First-principles data

InGaZnO4 (space group P2/m), Li on Zn's site, Ga and Zn ordered in rows, charge 0, spin 1/2, about C1 symmetry, nucleus: Li with 4 O at 1.95 to 2.03 Å, part of the defect, 2.03 Å from the atom with the most spin
functional: DD-PBE0 on HSE06 geometries
⁷Li isotropic hyperfine coupling constant: -2.92 MHz
lithium-7 axial hyperfine parameter (A∥ − a_iso)/2: 2.53 MHz
⁷Li quadrupolar coupling constant CQ: -0.13 MHz
integrated spin magnetization in the atom's Voronoi volume: -0.005 electrons